A C atom (bonded to 3 H and N; C-N 1.45 Å; one of 3 alike) of intact adsorbed HfCp(NMe2)3 on Si(100)-(2×1), with one F on each dimer atom (coverage 0.85 per nm²) was studied in HSE06 ΔSCF on r2SCAN+rVV10 geometries (remark: its lab check passed, but had no case like this; partly dissociated, with a bond stretched by over 18%; at best metastable, as a reacted form is lower), where its core-level C 1s binding energy (from the vacuum level of the adsorbate-free surface, calibrated to one measured line) equals 291.55 eV.
Within PBEsol with spin-orbit coupling, an α-In2Se3-type monolayer of GaInSe2Te (Se-Ga-Te-In-Se from the bottom) (relaxed from a polar start, fourfold metal below and sixfold above) (remark: not checked against measurements; rough, as the gap is nearly or fully closed) is found to have a valence band maximum relative to the vacuum above (at 0.15 of the way from Γ to K) of -5.295 eV and a conduction band minimum relative to the vacuum above (at 0.15 of the way from Γ to K) of -5.255 eV.
A Zn atom (bonded to 5 O; 2.60 Å from the defect) at interstitial H (charge -1; as a hydroxyl; nearest metals Ga at 2.4 Å, Ga at 2.5 Å, Ga at 2.5 Å, Ga at 2.6 Å and Zn at 2.6 Å) in amorphous Ga-Zn-O with Ga:Zn = 5:1 was studied in HSE06 on r2SCAN geometries (remark: such values missed their lab check; a learned potential made the glass; metals trap two of the electrons; includes a lasting rearrangement of the glass), where its quadrupole coupling C_Q of ⁶⁷Zn equals 18.7 MHz.
Within PBEsol on rescaled r2SCAN geometries, a P interstitial (P_i) in zirconium disilicide (ZrSi2) [Cmcm] (energetically most favorable site, P supplied by PH3 precursor, H2 given off) (remark: not checked against measurements) is found to have a solution energy (without zero-point energy) of 2.81 eV and a solution energy (with zero-point energy from r2SCAN) of 2.63 eV.